Simulation summary

Calculations on one impact of a neutral 50 eV Ar atom on reorganized amorphous Si3N4 network with fluorine and NH present (incident at 30° from the normal, on a line that passes 0.63 Å from N 1.0 Å below the top and 1.27 Å from H 0.8 Å below the top, slab at 0 K, depths below the host's highest atom, negative above it) with r²SCAN molecular dynamics (remark: one trajectory, not a mean; a learned potential made the glass) yield a distance from the projectile to its nearest atom (at 24.2 fs) of 1.56 Å, a distance from the projectile to its nearest atom (at 28 fs) of 1.77 Å, a distance from the projectile to its nearest atom (at 51.1 fs) of 2.44 Å, a distance from the projectile to its nearest atom (at 89.9 fs) of 2.46 Å, a distance from the projectile to its nearest atom (at 110.1 fs) of 2.59 Å and a distance from the projectile to its nearest atom (at 146.5 fs) of 3.29 Å.
Calculations on one impact of a neutral 25 eV Ar atom on bromine-terminated silicon (100) in the 2×1 reconstruction (one Br at each end of every dimer) (incident along the normal, aimed at a point 0.1 Å from the middle of the widest gap between the top atoms, on a line that passes 1.90 Å from Si 1.2 Å below the top and 0.15 Å from Si 2.5 Å below the top, slab at 0 K, depths below the host's highest atom, negative above it) with r²SCAN molecular dynamics (remark: one trajectory, not a mean) yield a distance from the projectile to its nearest atom (at 37.5 fs) of 2.87 Å, a distance from the projectile to its nearest atom (at 43.6 fs) of 2.61 Å, a distance from the projectile to its nearest atom (at 62.7 fs) of 1.62 Å, a distance from the projectile to its nearest atom (at 75.9 fs) of 2.37 Å, a distance from the projectile to its nearest atom (at 241.4 fs) of 2.84 Å and a distance from the projectile to its nearest atom (at 400 fs) of 3.10 Å.
Calculations on one impact of a neutral 25 eV Ar atom on hydroxylated monoclinic HfO2(-111), with 2.3 terminal OH, 2.3 bridging OH and 2.3 H2O per nm² (incident along the normal, aimed at a point 0.1 Å from the highest Hf atom, on a line that passes 1.78 Å from O 1.0 Å below the top and 0.10 Å from Hf 2.1 Å below the top, slab at 0 K, depths below the host's highest atom, negative above it) with r²SCAN molecular dynamics (remark: one trajectory, not a mean) yield a distance from the projectile to its nearest atom (at 1.2 fs) of 3.51 Å, a distance from the projectile to its nearest atom (at 7.1 fs) of 3.01 Å, a distance from the projectile to its nearest atom (at 13 fs) of 2.58 Å, a distance from the projectile to its nearest atom (at 18.9 fs) of 2.26 Å, a distance from the projectile to its nearest atom (at 26.2 fs) of 1.75 Å and a distance from the projectile to its nearest atom (at 30.3 fs) of 1.58 Å.
With r²SCAN molecular dynamics, we obtain for one impact of a neutral 50 eV Ar atom on α-quartz SiO2(0001) with 9.7 geminal silanols per nm², after adding 2.8 HCl per nm² (incident along the normal, on a line that passes 1.88 Å from Cl 2.1 Å above the top and 0.48 Å from H 0.6 Å above the top, slab at 0 K, depths below the host's highest atom, negative above it) (remark: one trajectory, not a mean) a distance from the projectile to its nearest atom (at 26.5 fs) of 1.57 Å, a distance from the projectile to its nearest atom (at 29.8 fs) of 1.50 Å, a distance from the projectile to its nearest atom (at 52.6 fs) of 1.81 Å, a distance from the projectile to its nearest atom (at 130.4 fs) of 2.54 Å, a distance from the projectile to its nearest atom (at 243.5 fs) of 3.10 Å and a distance from the projectile to its nearest atom (at 314.6 fs) of 3.62 Å.